Calculated properties

Task: estimate the binary-encounter-Bethe (BEB) theory on G0W0 levels//ωB97X-D3(BJ) result for gaseous Ti(NMe2) (name: (dimethylamido)titanium) (remark: not checked against measurements; a ground state's spin is unsure).
Answer: total electron impact ionisation cross-section at 8 eV 0.701 Å², total electron impact ionisation cross-section at 10 eV 1.90 Å², total electron impact ionisation cross-section at 12 eV 3.03 Å², total electron impact ionisation cross-section at 15 eV 4.72 Å², total electron impact ionisation cross-section at 20 eV 7.69 Å² and total electron impact ionisation cross-section at 30 eV 11.4 Å²

Q: What does binary-encounter-Bethe (BEB) theory on Hartree-Fock orbitals with an ωB97M-V threshold give for gaseous Co(NH2)(iPr-amd) (name: amido(N,N'-diisopropylacetamidinato)cobalt) (remark: not checked against measurements; its ionization threshold is unsure)?
A: The total electron impact ionisation cross-section at 8 eV is 0.0265 Å², the total electron impact ionisation cross-section at 10 eV is 0.448 Å², the total electron impact ionisation cross-section at 12 eV is 1.22 Å², the total electron impact ionisation cross-section at 15 eV is 3.39 Å², the total electron impact ionisation cross-section at 20 eV is 9.21 Å² and the total electron impact ionisation cross-section at 30 eV is 18.3 Å².

Q: What does binary-encounter-Bethe (BEB) theory on G0W0 levels//ωB97X-D3(BJ) give for gaseous ZnMe(NEt2) (name: (diethylamido)(methyl)zinc) (remark: not checked against measurements)?
A: The total electron impact ionisation cross-section at 8 eV is 0.0624 Å², the total electron impact ionisation cross-section at 10 eV is 0.458 Å², the total electron impact ionisation cross-section at 12 eV is 1.10 Å², the total electron impact ionisation cross-section at 15 eV is 3.09 Å², the total electron impact ionisation cross-section at 20 eV is 7.34 Å² and the total electron impact ionisation cross-section at 30 eV is 13.6 Å².

Task: estimate the binary-encounter-Bethe (BEB) theory on G0W0 levels//ωB97X-D3(BJ) result for gaseous Co(CO)2(NO)(CNMe) (name: dicarbonyl(methyl isocyanide)(nitrosyl)cobalt) (remark: not checked against measurements; spin-contaminated).
Answer: total electron impact ionisation cross-section at 8 eV 0.0602 Å², total electron impact ionisation cross-section at 10 eV 0.661 Å², total electron impact ionisation cross-section at 12 eV 1.35 Å², total electron impact ionisation cross-section at 15 eV 2.53 Å², total electron impact ionisation cross-section at 20 eV 5.96 Å² and total electron impact ionisation cross-section at 30 eV 11.9 Å²